Crystal, Symmetry, Method, Remark, Result
NaTl2SbCl6, P21/c, r2SCAN+rVV10, -, mean electron effective mass 1.00 m_e
Sc2Ru5SnB2, P4/mbm, r2SCAN, -, states at the Fermi level 0.79 per eV per atom
KSeF5, Pnma, r2SCAN shifted to the HSE06 gap, -, refractive index at 589 nm (along a) 1.48; refractive index at 589 nm (along b) 1.60; refractive index at 589 nm (along c) 1.59
Sr2Pt4CuGe3, P-4m2, r2SCAN, -, reflectance (450 nm) 45 %; reflectance (550 nm) 48 %; reflectance (633 nm) 58 %; reflectance (650 nm) 59 %
BaSr2Te3, Immm, r2SCAN+rVV10, -, electron density of states mass 0.89 m_e; effective density of conduction states at 300 K 2.1e+19 per cm³; distance to the next conduction band 0.45 eV; hole mass 0.66 m_e; hole density of states mass 1.2 m_e; effective density of valence states at 300 K 3.3e+19 per cm³
C8H4FNO2, P21/c, r2SCAN+rVV10, -, hole mass (along a) 7.0 m_e; hole mass (along b) 42 m_e
CsKTl2Cl4, P2/m, r2SCAN+SOC, -, valence spin splitting 0.00 meV; valence spin splitting coefficient α 0.00 eV Å; conduction spin splitting 0.00 meV; conduction spin splitting coefficient α 0.00 eV Å
SrZnO2 (strontium zinc oxide), Pnma, r2SCAN, -, bulk over shear modulus 1.90; longitudinal sound speed 5.62 km/s; transverse sound speed 3.13 km/s; mean sound speed 3.48 km/s; Debye temperature 433 K; minimum lattice thermal conductivity 1.2 W/(m K)
Er3CuSnS7, P63, HSE06, 4f levels left out, calculated band gap 2.48 eV
Ba2HBr2F, P-4m2, r2SCAN+rVV10, -, mean electron effective mass 0.56 m_e
Y2Pd, Pnma, r2SCAN, -, states at the Fermi level per eV per atom of its element (Y 4d) 1.19; states at the Fermi level per eV per atom of its element (Pd 4d) 0.16
Cs2KPBr6, P21/c, r2SCAN+rVV10, -, nearest neighbours (P–Br) 2.57 Å; nearest neighbours (K–Br) 3.09 Å; nearest neighbours (Cs–Br) 3.70 Å